Calculated properties

compound; symmetry; system; functional; remark; result
NiAu2O4; I41/a; +1% biaxial strain in the (001) plane, other dimensions held; GGA-PBE; doubtful; density of states within about 0.4 eV of the Fermi level 0.449 states/eV per atom
half-Heusler lithium zinc phosphide; -; [001] axis strained uniaxially by +1%; PET-OMat-S (machine-learned potential); -; "energy relative to the unstrained cell 0.613 meV/atom; uniaxial stress, positive in tension 1.241 GPa"
SnSi3O8; C2; -; PBE+rVV10L+U; -; hole mass (harmonic mean over directions) 3.760 m_e
SnSSe; -; atomically thin sheet, in the TiSSe lattice; GGA-PBEsol; doubtful; electron affinity 4.55 eV